Computed values

r2SCAN+SOC predicts that Hf1 N2 V1 (P-6m2) has a V/N of 12.0 Å^3/atom.